Computed values

[r²SCAN] Pt3Rh(111) surface [Pm-3m, no. 221], film 9.0 angstroms in thickness: work function = 5.64 eV
[r²SCAN] GaPtZrLi(110) surface [F-43m, no. 216], film 4.4 angstroms in thickness: work function = 3.16 eV
[HSE] RuTiSi(100) surface [Pnma, no. 62], film 12.1 angstroms in thickness: work function = 4.58 eV
[r²SCAN] Y2PTe(11-20) surface [P63/mmc, no. 194], film 8.1 angstroms in thickness: work function = 3.39 eV
[r²SCAN] ZrFe6Ge6 [P6/mmm], (10-11) surface, 3.8 Å film (remark: not the ground state; doubtful): work function = 4.77 eV
[HSE] Al4RhIr, (010) slab, roughly 7 angstroms thick, using the ordered phase's crystallographic axes: work function = 4.53 eV
[r²SCAN] Bi4Y5Se(110) surface [I4/m, no. 87], film 6.9 angstroms in thickness: work function = 3.72 eV
[r2SCAN+SOC] HfSc2Mg(11-20) surface [R-3m, no. 166], film 11.1 angstroms in thickness: work function = 3.24 eV
[GGA-PBEsol] Zr3PtNi2Zn3 [P-62m], (10-10) surface, 18.0 Å film: work function = 3.83 eV
[HSE12s] Ni4CoFe5(110) surface [P4/mmm, no. 123], film 3.5 angstroms in thickness (remark: doubtful: the run may have ended in a false, metastable or unconverged electronic or spin state): work function = 4.00 eV
[GGA-PBEsol] GaAgScLa, (110) slab, ≈13 Å thick, Ga → In substitution at the outermost Ga sites: work function = 3.28 eV
[GGA-PBEsol] Pd2MgAs(001) surface [Cmcm, no. 63], film 10.8 angstroms in thickness: work function = 4.20 eV
[r²SCAN] Zn4Ba3Ge2(110) surface [C2/m, no. 12], film 8.2 angstroms in thickness: work function = 3.05 eV
[HSE12+SOC] TiWCr2N2 [P4mm], (110) surface, 4.1 Å film: work function = 3.97 eV
[GGA-PBEsol] Cu4Au5, (001) slab, ≈7 Å thick, Au → Ag substitution at the outermost Au sites: work function = 4.35 eV
[LDA] PdZrWSe6, neutral W-on-Se antisite (site 3 of 6) in a sheet, 27-atom cell: work function = 5.35 eV
[GGA-PBEsol] In2PdSr2, (001) slab, roughly 11 angstroms thick, using the ordered phase's crystallographic axes: work function = 3.15 eV
[r²SCAN] Ga3RhY3Si2(10-10) surface [P-62m, no. 189], film 17.7 angstroms in thickness: work function = 3.15 eV
[r2SCAN+SOC] GaRhSr(100) surface [P4/nmm, no. 129], film 4.4 angstroms in thickness: work function = 3.07 eV
[optPBE-vdW] InZnAuBa(11-20) surface [R3m, no. 160], film 9.1 angstroms in thickness: work function = 3.28 eV
[BEEF-vdW] Nb3TiC2As2(11-20) surface [P3m1, no. 156], film 8.2 angstroms in thickness: work function = 4.33 eV
[r2SCAN+D3(BJ)-ATM] Zr5CN4(010) surface [Immm, no. 71], film 4.6 angstroms in thickness: work function = 2.44 eV
[r²SCAN] Hf5ScC6(010) surface [C2/m, no. 12], film 9.8 angstroms in thickness: work function = 3.71 eV
[GGA-PBEsol] Ca2YZn3 [P4/mmm], (110) surface, 7.6 Å film: work function = 3.29 eV